Computed values

Crystal & Case & Method & Remark & Share of sites whose stable charge is +1 [%] \\
\hline
low-density a-InGaZnO4 (5.24 g/cm³) with interstitial H & E_F = E_C, 32 sampled sites capable of trapping electrons & DFT (r2SCAN) & a learned potential made the glass & 100 \\